| Formula | Symmetry | System | Functional | Remark | Result |
|---|---|---|---|---|---|
| Hf3Si2 | P4/mbm, #127 | Er replacing Hf (4-fold site), 8.33% Er | HSE06 | doubtful: the cell isn't fully relaxed | density of states within about 0.4 eV of the Fermi energy 0.543 states/eV per atom; degree of spin polarisation around E_F -5.49 %; M_tot per cell 3.921 μB; largest atomic spin magnetic moment 3.095 μB |
| ScHf3Zr2 | P-62m | neutral Zr vacancy, 48-atom cell | r²SCAN | - | density of states within about 0.4 eV of the Fermi energy 0.871 states/eV per atom |
| Nb4MoNi | P4/mmm, #123 | - | r²SCAN | - | density of states within about 0.4 eV of the Fermi energy 0.963 states/eV per atom |
| Sr3Ag2Fe2O5S2 | I4/mmm, #139 | neutral O vacancy defect (site 2 of 2), 28-atom cell | PBEsol | not the ground state | density of states within about 0.4 eV of the Fermi energy 0.338 states/eV per atom; degree of spin polarisation around E_F -47.50 %; M_tot per cell 14.08 μB; largest atomic spin magnetic moment 2.917 μB |
| ZrPtIn5 | P4/mmm, #123 | Pb replacing In (11-fold site), 1 in 20 | r2SCAN+SOC | - | density of states within about 0.4 eV of the Fermi energy 0.432 states/eV per atom |
| MgLa5Sc2 | I4mm, #107 | neutral interstitial Mg, 32-atom cell | r²SCAN | - | density of states within about 0.4 eV of the Fermi energy 1.196 states/eV per atom |
| face-centered cubic Au | - | - | HSE06 | - | density of states within about 0.4 eV of the Fermi energy 0.234 states/eV per atom |
| NbMoPt2Al4 | Pmm2 | - | r²SCAN | - | density of states within about 0.4 eV of the Fermi energy 0.608 states/eV per atom |